Simulation summary

PBE run on Ge2HfSiN4O2 (space group P1) (remark: doubtful: the cell and its end members may not have kept one structure) finished: energy of mixing from GeSiN2O and GeHfN2O in the Cm structure = 24.43 meV/atom